| Formula | Symmetry | System | Method | Mean density of states in a window of roughly ±0.4 eV centred on E_F [states/eV per atom] |
|---|---|---|---|---|
| Ta2W3S10 | P1, triclinic | Br(S) (site 10 of 10), sublattice concentration 1/20 | optB86b-vdW | 0.298 |